## lone Co adatom on the Mg-alloyed Al(111) surface, with Mg in 25% of top-layer sites
transition-state theory on r2SCAN+rVV10 results
remark: not checked against measurements; the adatom is metastable, as it's lower once it enters or rearranges the surface; functionals disagree on its spin; the added element's arrangement is assumed; the prefactor is assumed, and may be tenfold off
per-path rate constant for adatom exchange with a surface atom at 25 °C: 1.3e+07 s⁻¹
per-path rate constant for adatom exchange with a surface atom at 100 °C: 1.7e+08 s⁻¹
per-path rate constant for adatom exchange with a surface atom at 250 °C: 3.2e+09 s⁻¹
per-path rate constant for adatom exchange with a surface atom at 400 °C: 1.6e+10 s⁻¹

## zirconium adatom on gold (100)
transition-state theory on PBEsol with r2SCAN+rVV10's prefactor results
remark: the same calculation in r2SCAN+rVV10 missed its lab check on barriers; the adatom is metastable, as it's lower once it enters or rearranges the surface; the prefactor is assumed, and may be tenfold off
per-path rate constant for adatom exchange with a surface atom at 25 °C: 1.4e+11 s⁻¹